Computed values

amorphous SiO2 with 4.1 OH per nm², C atom (bonded to 3 H and C; one of 2 alike) of intact adsorbed AlMe2(OiPr), coverage 0.69 per nm² by r²SCAN+rVV10 (remark: one small patch, and a learned potential made the glass; the surface is metastable, as it has a lower form; at best metastable, as a reacted form is lower) → r(C-H) 1.09 Å, bond length d(C-C) 1.51 Å, z − z(top heavy atom of the adsorbate-free surface) 1.0 Å